BaTiO2S in P4/mmm / PBE+U / elastic-constant Debye temperature T_D: 478.6 K
SnSi5Ge6 in P3m1, +3% biaxial strain in the (0001) plane / PBEsol / perpendicular strain ε_⊥ along the (0001) normal: -0.921 %